1. monoclinic O7Sc2Ti2 (space group C2/m), temperature: 300, grain: 20: Boltzmann equation in PET-MAD, on a structure that the potential relaxed and DFT didn't mean phonon thermal conductivity κph at room temperature and 20 nm grain size from the Boltzmann transport equation with a machine-learned interatomic potential 3.20 W/m-K
2. rhombohedral MgO2Zn (space group R3m), temperature: 300, grain: 20: Boltzmann equation in PET-MAD, on a structure that the potential relaxed and DFT didn't mean phonon thermal conductivity κph at room temperature and 20 nm grain size from the Boltzmann transport equation with a machine-learned interatomic potential 12.55 W/m-K